When a carbon substitutional on oxygen next to a carbon substitutional on oxygen in corundum (aluminum(III) oxide) (charge +2, atom: Al with 4 O at 1.73 to 2.16 Å and 2 C at 2.06 to 2.07 Å, 2.1 Å from the defect) is calculated with HSE06 ΔSCF on r2SCAN geometries (remark: such values missed their lab check, which had only other elements), the Al 2p XPS chemical shift relative to the defect-free host is 1.02 eV.